DFT results

Ta3NbAs4 in C2
functional: LDA
energy of mixing from NbAs and TaAs in the I41md structure: -1.314 meV/atom

TaNbAs$_{2}$ in Pc
functional: LDA
energy of mixing from NbAs and TaAs in the I41md structure: -1.661 meV/atom